Computed values

| compound | space group | theory | Ga2BN2P–Ga2BN2As mixing energy (Imm2 endmembers as reference) [meV atom⁻¹] |
|---|---|---|---|
| AsB2Ga4N4P | Cm, No. 8 | RPA@r²SCAN | 1.626 |